Simulation summary

## Cu2HgSiSeTe3 [Cm], Cm order with 50% unlike pairs
PET-MAD-S 1.6 (machine-learned potential) results
volume: 27.0 Å³/atom